Calculated properties

Q: What does ωB97M-V/SMD//B3LYP-D4 with no outer waters give for [Sn(C2H4NO2)(OH)4]⁻ dissolved in water (octahedral, singlet, ligand bound by 1 amine N and 1 carboxyl O; ligand, in any protonation state: glycinate)?
A: The Wiberg bond index (WBI) for Sn–O(carboxyl) is 0.35, the ligand amine N–Sn Wiberg bond order is 0.35, the Sn–OH Wiberg bond index (min) is 0.55 and the highest Wiberg bond index (WBI) between Sn and a hydroxide ligand is 0.57.